Calculated properties

Formula & Symmetry & Method & ΔHf [eV per atom] \\
\hline
FeLi2O2 & Immm & r²SCAN & -1.77 \\
TaBiRb2O6 & Fm-3m & HSE & -1.80 \\
ThLiCsSe3 & Cmcm & r²SCAN & -1.84 \\
TaAgO3 & Cmcm & r2SCAN+rVV10 & -2.21 \\
Cr2RbF6 & C2/c & r2SCAN+U & -2.97 \\
CuC3Te & P-3m1 & r2SCAN+rVV10 & 0.03 \\
Be2PtRu & Fm-3m & r²SCAN & -0.53 \\
CdHg4O5 & C2 & HSE06+D3 & -0.38 \\
TaNbO2N2 & Pc & r2SCANh & -2.10 \\
ZrCuSiAs-type LaZnAsO & P4/nmm & r²SCAN & -2.09 \\
VMgCs2Cl6 & P-3m1 & r2SCAN+U & -2.11 \\
BiAuBa2 & I4/mmm & r2SCAN+rVV10 & -1.00 \\